DFT results

ordered MnGa₀.₅Al₀.₅ in Pmmm / r²SCAN / mean energy of a set of vacancies: 1.55 eV
barium polonide in Fm3̄m / HSE06 / calculated band gap: 2.10 eV
Hf₄N₃ in R3m / r2SCAN+rVV10 / density: 13.65 g/cm³ / energy above competing phases: 53 meV/atom / cohesive energy: 7.60 eV/atom / states at Fermi level: 0.37 per eV per atom
AlLaCaO₄ in Cmcm / r²SCAN / bulk modulus: 168 GPa